Formula & Space group & Case & lab value & Theory & Remark & Result \\
\hline
hexagonal NTa$_{2}$ & No. 162 & substitutional phosphorus on the nitrogen site ($\mathrm{P_{N}}$) (site 2 of 2), on 1 of 9 sublattice sites & - & TM & doubtful: it includes the strain energy of another functional's geometry & substitution energy 3.00 eV \\
Mg2GeO4 & Pbam & - & Mg2GeO4 (spinel, Fd-3m): optical gap = 5.1 eV (film, spectroscopic ellipsometry) & DFT-r2SCAN & doubtful: this method may have relaxed the cell to another structure than the given one & calculated widest gap near the Fermi level 4.221 eV; calculated gap between filled and empty levels 4.221 eV \\
CrPd$_{6}$Pt & No. 123 & - & - & DFT-PBEsol & - & density of states within about 0.4 eV of the Fermi level 1.357 states/eV per atom; spin polarisation near the Fermi level 30.01 %; largest spin moment on one atom 2.674 μB \\
BaCa$_{2}$CuLa & No. 123 & - & - & DFT-r2SCAN & - & density of states within about 0.4 eV of the Fermi level 1.068 states/eV per atom \\
InLaY$_{2}$ & No. 119 & - & - & DFT-r2SCAN & - & density of states within about 0.4 eV of the Fermi level 1.141 states/eV per atom \\
Nb5VW4 & P4/mmm & - & - & DFT-PBEsol & - & density of states within about 0.2 eV of the Fermi level 0.840 states/eV per atom \\
Ni$_{4}$Pd$_{4}$Rh & - & (100) surface slab, thickness t ≈ 8 Å (ordered-cell indices) & - & DFT-PBEsol & - & work function 4.76 eV \\
Al$_{2}$N$_{8}$Sn$_{3}$Zn$_{3}$ & No. 81 & neutral missing tin atom ($\mathrm{v_{Sn}}$) (site 2 of 2), relative to the pure elements, supercell of 32 atoms & - & DFT-r2SCAN & doubtful & defect formation energy 6.60 eV \\
KO$_{3}$Ru & No. 166 & - & - & DFT-r2SCAN & - & lattice constant a 5.361 Å; lattice constant c 17.09 Å; density 4.406 g/cm³; mean distance to the nearest neighbour 2.120 Å; shortest distance between two atoms 1.941 Å \\
AgZn2GaS4 & I-42m & (100) surface, 13.7 Å film & - & DFT-PBEsol & - & ionization energy 6.14 eV \\
BaCuPS$_{4}$ & No. 82 & (100) face, t$_{film}$ = 10.1 Å & - & DFT-HSE06 & - & calculated band gap 3.35 eV \\
TiTaNb & I4mm & - & - & DFT-PBEsol & - & bulk modulus 159 GPa \\
famatinite Cu3SbS4 & I-42m & Ge substituting for S, 1 in 16 & - & DFT-HSE06 & - & substitution energy 2.21 eV \\
Cu8P & I4/mmm & (100) surface, 15.1 Å film & - & TM & doubtful: it includes the strain energy of another functional's geometry & surface energy 2.05 J/m2 \\
Ga$_{2}$HgSe$_{2}$ & - & (010) surface slab, ~9 Å thick ({11-20} of the parent hexagonal lattice), outermost Se replaced by Te & - & sX-LDA & - & calculated smallest direct gap 0.776 eV \\
BaLaTe2 & R-3m & (11-20) surface, 11.6 Å film & - & r²SCAN+rVV10 & - & calculated band gap 0.00 eV \\
Cr$_{2}$Fe$_{5}$ & No. 139 & (001) face, t$_{film}$ = 9.6 Å & - & v2-sregTM & - & density of states within about 0.2 eV of the Fermi level 0.872 states/eV per atom; spin polarisation near the Fermi level 57.73 %; largest spin moment on one atom 2.924 μB \\
PbCdSn2Se2S2 & C2/m & - & - & MS-PBEl & doubtful: the cell and its end members may not have kept one structure & energy of mixing from PbCdSn2Se4 and PbCdSn2S4 in the C2/m structure 3.737 meV/atom \\
Sr2RhZn & R3m & (11-20) surface, 6.5 Å film & - & DFT-HSE06 & doubtful & density of states within about 0.2 eV of the Fermi level 0.525 states/eV per atom \\
AgInLa$_{4}$ & No. 123 & (110) face, t$_{film}$ = 11.1 Å & - & r²SCAN+D3(BJ)-ATM & - & density of states within about 0.2 eV of the Fermi level 1.120 states/eV per atom \\
Ca$_{3}$Ge$_{2}$In$_{3}$Ni & No. 189 & - & - & DFT-PBEsol & - & energy of formation -0.53 eV/atom \\
Cu$_{3}$SiTi$_{2}$ & No. 194 & (10$\bar{1}$0) face, t$_{film}$ = 12.6 Å & - & DFT-PBEsol & - & surface energy 2.11 J/m2 \\
ReSSe$_{7}$W$_{3}$ & No. 1 & substitutional scandium on the tungsten site ($\mathrm{Sc_{W}}$) (next to 2 S and 4 Se), on 1 of 6 sublattice sites & - & HSE06+D3(BJ) & doubtful: the cell's symmetry or starting geometry may have kept it from a lower structure & substitution energy -0.92 eV \\
CrIr$_{2}$Rh & No. 40 & (100) face, t$_{film}$ = 8.5 Å & - & DFT-PBEsol & doubtful & surface energy 2.81 J/m2 \\
AuCo$_{2}$Zr$_{2}$ & No. 127 & (100) face, t$_{film}$ = 10.3 Å & - & DFT-HSE06 & - & density of states within about 0.2 eV of the Fermi level 0.788 states/eV per atom \\
GePdZr & No. 62 & (001) face, t$_{film}$ = 7.7 Å & - & DFT-r2SCAN & - & work function 3.61 eV \\
Cu$_{2}$NiZn$_{3}$ & No. 164 & substitutional silver on the copper site ($\mathrm{Ag_{Cu}}$) (site 3 of 3), on 1 of 12 sublattice sites & - & HSE12s & - & density of states within about 0.4 eV of the Fermi level 0.258 states/eV per atom \\
MgHfNiCu & F-43m & Cd substituting for Cu, 1 in 8 & - & MACE-MPA-0 (machine-learned potential) & - & substitution energy 0.68 eV \\
Mo$_{2}$SSe$_{2}$Te & - & substitutional phosphorus on the selenium site ($\mathrm{P_{Se}}$) (site 2 of 2) in a sheet, on 1 of 12 sublattice sites & - & DFT-r2SCAN & doubtful & electron affinity 4.65 eV \\
CSi$_{6}$ & No. 160 & neutral native silicon interstitial ($\mathrm{Si_{i}}$), 42-atom supercell & - & DFT-HSE06 & - & density of states within about 0.4 eV of the Fermi level 0.071 states/eV per atom \\
Pd$_{2}$PtSe$_{3}$Te$_{3}$ & No. 156 & (11$\bar{2}$0) face, t$_{film}$ = 7.8 Å & - & DFT-r2SCAN & - & density of states within about 0.2 eV of the Fermi level 0.397 states/eV per atom \\
Au$_{2}$Nb$_{2}$V & No. 139 & neutral antisite vanadium on the gold sublattice, 25-atom supercell & - & DFT-r2SCAN & - & mean outward shift of the defect site's first shell of neighbours -0.031 Å; largest shift of a host atom 0.095 Å \\